Calculated properties

[r2SCAN+rVV10] bis(N,N'-diisopropylacetamidinato)manganese adsorbed on α-cristobalite SiO2(101) with 4.9 single silanols per nm², molecularly adsorbed at 0.61 per nm² (remark: at best metastable, as a reacted form is lower in r2SCAN+rVV10): deformation energy of the surface = 0.29 eV, deformation energy of the adsorbate = 0.15 eV, interaction energy of the deformed adsorbate and surface = -1.59 eV, nonlocal dispersion term of the adsorption energy = -0.66 eV